First-principles data

According to PET-MAD-S 1.6 (machine-learned potential), ordered AlAs0.5Sb0.5 [P-4m2, #115] (remark: without LO-TO splitting) has a highest optical phonon frequency at Γ of 238 cm-1.

According to r²SCAN, Ga6P2As3Sb [P3m1, #156] has a density of 6.016 g/cm³, a mean nearest-neighbour distance of 2.585 Å, a unit-cell edge length a of 3.719 Å, a unit cell dimension c of 19.05 Å and a Ga-site bond distance averaged over the first neighbor shell of 2.648 Å.

According to PBE, B2AsSb [P3m1] (-2.4% biaxial strain in the (0001) plane) has a softest optical mode frequency at q = 0 (negative if unstable) of 108.5 cm-1.

At the PBEsol level, CdTiH3F3 [Pmmm] (+2.4% uniaxial strain along [010], other dimensions held) shows a net magnetic moment μ of 0.05 μB per atom.